Calculations on Pt₅Ni₃Ge₂Si₆ (space group Pm) (under uniaxial strain of +2.25% in the [100] direction) with PET-OMat-S (machine-learned potential) yield a V/N of 15 Å3/atom.
Calculations on VCrB₇C (space group Pm) ((001) plane strained biaxially by +0.75%) with DFT-r2SCAN yield a D(E) averaged from about 0.2 eV below to about 0.2 eV above E_F of 0.114 states/eV per atom.
Calculations on BaMnSb₂ (space group I4/mmm) ((001) plane strained biaxially by +3%, remaining dimensions unchanged) with MACE-MPA-0 (machine-learned potential) yield a strain energy E_s of 14.40 meV per atom and a mean in-plane stress σ_∥ (positive = tensile) of 2.347 GPa.
With HSE03, we obtain for CrAuO2 (space group R-3m) (at 10 GPa) a computed band gap of 1.7 eV.
With DFT-r2SCAN, we obtain for ZrSn3S8 (space group R-3m) (+1.5% biaxial strain in the (0001) plane, other dimensions held) (remark: without LO-TO splitting) a highest phonon wavenumber at q = 0 (without LO–TO splitting) of 328 1/cm.
With PET-OMat-S (machine-learned potential), we obtain for YBi₂Pb (space group P4/mmm) a minimum optical phonon frequency ω_min at the Γ point (imaginary modes negative) of 46.03 1/cm.
With DFT-PBE, we obtain for Tm2Os3Co10 (space group P4/mbm) a formation enthalpy of 0.2 eV/atom.
Calculations on MgCd₂S₃ (space group P6₃mc) ((101̄0) plane strained biaxially by +2%) with HSE06@PBE yield a computed band gap of 2.3 eV.
Calculations on Mn₂AuAl (space group P4/mmm) with DFT-PBE yield a net magnetization of 0.0 μ_B/atom.
Calculations on Fe7Pt (space group Cmmm) with PET-OMat-S (machine-learned potential) yield a V/N of 12 Å3/atom.
Calculations on Si₂CO₆ (space group C222) with DFT-PBEsol (remark: doubtful) yield a directionally averaged hole effective mass (harmonic mean) of 2.422 m_e.
With PET-OMat-S (machine-learned potential), we obtain for RuCo₃Si₄ (space group R3) (shear strain of +4.5% between the [0001] and [11̄00] directions) a strain energy E_s of 7.665 meV per atom and a τ_shear of 4.782 GPa.